tetragonal SnMg$_{4}$Sb (P4/mmm)
functional: PET-OMat-S (machine-learned potential)
remark: without LO-TO splitting
highest optical phonon frequency at Γ: 217 cm-1

Rh3Ni4 (I4/mmm), (101) surface, 7.8 Å film
functional: r²SCAN+rVV10
WF: 4.52 eV

trigonal Zn$_{3}$Ni$_{2}$PtZr$_{3}$ (P31m), neutral zinc on the nickel site, 27-atom simulation cell, with respect to the elemental phases
functional: PBEsol
formation enthalpy: 0.48 eV

SrCaSb (I4/mmm), (100) surface, 9.7 Å film
functional: r²SCAN+D3(BJ)+SOC
ionization potential: 2.63 eV

tetragonal Sn$_{4}$CdTe$_{5}$ (I4/mmm)
functional: HSE06
computed electronic band gap: 0.00 eV

tetragonal Ga$_{4}$Cu$_{3}$La (P4/mmm), neutral gallium on the copper site (8-fold site), 32-atom host supercell
functional: r2SCAN
average outward relaxation of the first-neighbor shell around the defect: 0.095 Å
maximum host-atom displacement: 0.095 Å

cubic SrPo (001) surface (Fm$\bar{3}$m), film thickness 6.8 Å
functional: HISS+SOC
computed minimum direct band gap: 2.143 eV

monoclinic CdPb$_{2}$SeTe$_{2}$ (100) surface (C2/m), film thickness 13.0 Å
functional: PBEsol
surface energy σ: 0.36 J/m2

MgScGa (Pnma)
functional: PET-OMAD-S (machine-learned potential)
bulk modulus: 62 GPa

tetragonal CuNa$_{2}$CsS$_{2}$ (I4/mmm)
functional: SevenNet-0 (machine-learned potential)
remark: without LO-TO splitting
highest optical phonon frequency at Γ: 401 cm-1

tetragonal SnInNi$_{6}$ (P4/mmm), neutral indium monovacancy, 32-atom host supercell
functional: LDA
average DOS within approximately ±0.4 eV of the Fermi level: 1.246 states/eV per atom
DOS spin polarization near E$_{F}$: -21.58 %
largest atomic spin magnetic moment: 0.307 μ_B

stannite ZnCu$_{2}$GeSe$_{4}$, tin atom occupying a copper lattice site, sublattice concentration 1/8
functional: PET-OMat-S (machine-learned potential)
substitution energy: 1.33 eV